Calculated properties

- zincblende SiC, Cu-for-Si substitution, net spin 3 μB at charge 0 and 2 μB at charge -1: HSE06 (remark: the spin is unsure; the carrier changes its orbital on the way; from an extrapolated curve; such barriers missed their lab check, and real ones can be far lower) ΔE_b for electron capture, q = 0 (classical, from potential energy curves along the configuration coordinate) 0.33 eV, E_b,p (classical, CC diagram, q = -1 before capture) 1.23 eV
- monoclinic HfO2, H–Ca complex (H_i–Ca_Hf), net spin 1 μB at charge -2 and 0 μB at charge -3, in a metastable form at charge -2: DD-r²SCAN (remark: one charge is never the lowest (negative U); the pair isn't bound at some charges; such barriers missed their lab check, and real ones can be far lower) ΔE_b for electron capture, q = -2 (classical, from potential energy curves along the configuration coordinate) 0.10 eV, Marcus barrier for electron capture in charge state -2 0.13 eV
- MgO, O interstitial, net spin 1 μB at charge -1 and 0 μB at charge -2: HISS (remark: one charge is never the lowest (negative U); one vibration describes it poorly; from an extrapolated curve; such barriers missed their lab check, and real ones can be far lower) E_b,p (classical, CC diagram, q = -2 before capture) 2.15 eV
- monoclinic ZrO2, C-for-O substitution, on the O site with 3 Zr neighbours at a mean 2.09 Å, net spin 0 μB at charge +6 and 1 μB at charge +5: DD-r²SCAN (remark: it has rearranged away from the named sites; one charge is never the lowest (negative U); an unsure charge correction; the host also self-traps holes; such barriers missed their lab check, and real ones can be far lower) E_b,p (classical, CC diagram, q = +5 before capture) 0.17 eV, Marcus hole-capture barrier, q = +5 0.26 eV
- GaAs, interstitial N, net spin 1 μB at charge 0 and 0 μB at charge -1: r2SCAN (remark: such barriers missed their lab check, and real ones can be far lower) ΔE_b for electron capture, q = 0 (classical, from potential energy curves along the configuration coordinate) 0.03 eV, Marcus barrier for electron capture in charge state 0 0.01 eV, Marcus hole-capture barrier, q = -1 0.07 eV
- Si, Fe–In complex (Fe_i–In_Si), net spin 4 μB at charge +1 and 3 μB at charge 0: HISS (remark: from an extrapolated curve; such barriers missed their lab check, and real ones can be far lower) E_b,p (classical, CC diagram, q = 0 before capture) 0.11 eV
- monoclinic Ga2O3, H–C complex (H_i–C_O), on the O site with 3 Ga neighbours at a mean 1.91 Å, net spin 1 μB at charge +2 and 0 μB at charge +1, in a metastable form at charge +1: DD-r²SCAN (remark: it has rearranged away from the named sites; one charge is never the lowest (negative U); the host also self-traps holes; such barriers missed their lab check, and real ones can be far lower) E_b,p (classical, CC diagram, q = +1 before capture) 0.55 eV, Marcus hole-capture barrier, q = +1 0.10 eV
- zincblende SiGe (space group F-43m), H–vacancy complex (H_i–V_Si), an ordered alloy, net spin 2 μB at charge -1 and 1 μB at charge -2: r2SCAN (remark: the spin is unsure; from an extrapolated curve; such barriers missed their lab check, and real ones can be far lower) E_b,p (classical, CC diagram, q = -2 before capture) 0.64 eV
- GaN, Mg–Li complex (Mg_Ga–Li_Ga), net spin 2 μB at charge +1 and 1 μB at charge 0: r2SCAN (remark: the same atoms are lower as another defect; the spin is unsure; such barriers missed their lab check, and real ones can be far lower) ΔE_b for electron capture, q = +1 (classical, from potential energy curves along the configuration coordinate) 0.58 eV
- ZnO, Sb-for-Zn substitution, net spin 1 μB at charge +2 and 0 μB at charge +1: HISS (remark: one charge is never the lowest (negative U); such barriers missed their lab check, and real ones can be far lower) ΔE_b for electron capture, q = +2 (classical, from potential energy curves along the configuration coordinate) 0.19 eV, Marcus barrier for electron capture in charge state +2 0.07 eV, E_b,p (classical, CC diagram, q = +1 before capture) 0.24 eV, Marcus hole-capture barrier, q = +1 0.22 eV
- AlN, vacancy–Ge complex (V_N–Ge_Al), net spin 0 μB at charge +2 and 1 μB at charge +1: HSE06 (remark: from an extrapolated curve; such barriers missed their lab check, and real ones can be far lower) ΔE_b for electron capture, q = +2 (classical, from potential energy curves along the configuration coordinate) 0.72 eV
- HfZrO4 (space group Pc), interstitial N, net spin 0 μB at charge +1 and 1 μB at charge 0: DD-r²SCAN (remark: a lower electronic state was found; one vibration describes it poorly; the host also self-traps holes; such barriers missed their lab check, and real ones can be far lower) E_b,p (classical, CC diagram, q = 0 before capture) 0.25 eV
- InGaZnO4 (space group P2/m), vacancy–Al complex (V_Zn–Al_Zn), with its cations ordered, net spin 1 μB at charge 0 and 0 μB at charge -1: HISS (remark: one charge is never the lowest (negative U); the carrier changes its orbital on the way; from an extrapolated curve; such barriers missed their lab check, and real ones can be far lower) E_b,p (classical, CC diagram, q = -1 before capture) 0.00 eV
- bixbyite In2O3, vacancy–Mo complex (V_In–Mo_In), on the In site with 6 O neighbours at a mean 2.19 Å and the In site with 6 O neighbours at a mean 2.19 Å, net spin 1 μB at charge +3 and 0 μB at charge +2: HSE06 (remark: one charge is never the lowest (negative U); a lower electronic state was found; such barriers missed their lab check, and real ones can be far lower) ΔE_b for electron capture, q = +3 (classical, from potential energy curves along the configuration coordinate) 0.01 eV, Marcus barrier for electron capture in charge state +3 0.01 eV
- ZrSiO4 (space group I41/amd), Y on Zr's site, net spin 1 μB at charge 0 and 0 μB at charge -1: DD-r²SCAN (remark: the carrier changes its orbital on the way; from an extrapolated curve; such barriers missed their lab check, and real ones can be far lower) E_b,p (classical, CC diagram, q = -1 before capture) 0.04 eV
- hexagonal La2O3 (space group P-3m1), O interstitial, net spin 1 μB at charge -1 and 0 μB at charge -2: HISS (remark: one charge is never the lowest (negative U); the carrier changes its orbital on the way; the host also self-traps holes; from an extrapolated curve; such barriers missed their lab check, and real ones can be far lower) E_b,p (classical, CC diagram, q = -2 before capture) 0.13 eV
- beta-Si3N4, O–O complex (O_i–O_N), on the N site with 3 Si neighbours at a mean 1.74 Å, net spin 1 μB at charge -2 and 0 μB at charge -3: DD-r²SCAN (remark: one charge is never the lowest (negative U); one vibration describes it poorly; such barriers missed their lab check, and real ones can be far lower) ΔE_b for electron capture, q = -2 (classical, from potential energy curves along the configuration coordinate) 0.08 eV, Marcus barrier for electron capture in charge state -2 0.02 eV, Marcus hole-capture barrier, q = -3 1.49 eV
- Si2N2O (space group Cmc2_1), Cu-for-Si substitution, net spin 4 μB at charge +1 and 3 μB at charge 0: HISS (remark: from an extrapolated curve; such barriers missed their lab check, and real ones can be far lower) E_b,p (classical, CC diagram, q = 0 before capture) 0.00 eV
- cubic Y2O3 (space group Ia-3), Co-for-Y substitution, on the Y site with 6 O neighbours at a mean 2.28 Å, net spin 4 μB at charge 0 and 3 μB at charge -1: HSE06 (remark: the carrier changes its orbital on the way; a real capture probably passes through an excited state; such barriers missed their lab check, and real ones can be far lower) ΔE_b for electron capture, q = 0 (classical, from potential energy curves along the configuration coordinate) 1.27 eV, Marcus barrier for electron capture in charge state 0 1.25 eV
- corundum (Al2O3), H–Ga complex (H_i–Ga_Al), net spin 1 μB at charge -2 and 0 μB at charge -3, in a metastable form at charge -3: DD-r²SCAN (remark: the pair isn't bound at some charges; such barriers missed their lab check, and real ones can be far lower) ΔE_b for electron capture, q = -2 (classical, from potential energy curves along the configuration coordinate) 0.08 eV, Marcus barrier for electron capture in charge state -2 0.08 eV
- quartz (SiO2) (space group P3_221), Sn–F complex (Sn_Si–F_O), net spin 1 μB at charge 0 and 0 μB at charge -1, in a metastable form at charge -1: DD-r²SCAN (remark: it has rearranged away from the named sites; such barriers missed their lab check, and real ones can be far lower) ΔE_b for electron capture, q = 0 (classical, from potential energy curves along the configuration coordinate) 1.99 eV, Marcus barrier for electron capture in charge state 0 1.41 eV
- tetragonal SrTiO3, Tc-for-Ti substitution, net spin 2 μB at charge +1 and 3 μB at charge 0: HSE06 (remark: the carrier changes its orbital on the way; depends on the cell's size; may include a distortion of the host itself; such barriers missed their lab check, and real ones can be far lower) ΔE_b for electron capture, q = +1 (classical, from potential energy curves along the configuration coordinate) 0.15 eV, Marcus barrier for electron capture in charge state +1 0.16 eV, Marcus hole-capture barrier, q = 0 0.12 eV
- InP, Sb-for-In substitution, net spin 0 μB at charge +2 and 1 μB at charge +1: DD-r²SCAN (remark: from an extrapolated curve; such barriers missed their lab check, and real ones can be far lower) ΔE_b for electron capture, q = +2 (classical, from potential energy curves along the configuration coordinate) 0.13 eV
- CdTe, Te vacancy, net spin 1 μB at charge +1 and 0 μB at charge 0: DD-r²SCAN (remark: one charge is never the lowest (negative U); one vibration describes it poorly; such barriers missed their lab check, and real ones can be far lower) ΔE_b for electron capture, q = +1 (classical, from potential energy curves along the configuration coordinate) 0.03 eV, Marcus barrier for electron capture in charge state +1 0.00 eV, Marcus hole-capture barrier, q = 0 0.01 eV